{"formula": "GeSi11", "sg": "P-4m2, #115", "case": "(001)-plane biaxial strain: +2.4%", "xc": "DFT-r2SCAN", "calculated direct band gap [eV]": 0.444}
{"formula": "AsSbSTe2", "case": "sheet", "xc": "HSE03", "calculated direct band gap [eV]": 1.333}